Calculated properties

When the reaction H2O* + O* → 2 OH* on NiSi(010) is calculated with non-spin-polarized r²SCAN+rVV10//rev-vdW-DF2 in VASP (remark: the same calculation in rev-vdW-DF2 missed its lab check; these minima needn't be the lowest), the forward barrier height from the neighbouring reactant-side minimum to the transition state is 0.119 eV and the reverse barrier height measured from the first local minimum past the saddle point is 0.981 eV.
When the reaction CFCCHC(CF2)O* → CF2CCHCCF* + O* on θ-CuAl2(101) is calculated with non-spin-polarized r²SCAN+rVV10//rev-vdW-DF2 in VASP (remark: the same calculation in rev-vdW-DF2 missed its lab check; these minima needn't be the lowest), the forward barrier height from the neighbouring reactant-side minimum to the transition state is 0.759 eV and the reverse barrier height measured from the first local minimum past the saddle point is 2.130 eV.
When the reaction SiI2CH3* → CH3* + SiI2* on tetragonal MoSi2(110) is calculated with non-spin-polarized r²SCAN+rVV10//rev-vdW-DF2 in VASP (remark: the same calculation in rev-vdW-DF2 missed its lab check; these minima needn't be the lowest), the forward barrier height from the neighbouring reactant-side minimum to the transition state is 2.100 eV and the reverse barrier height measured from the first local minimum past the saddle point is 1.284 eV.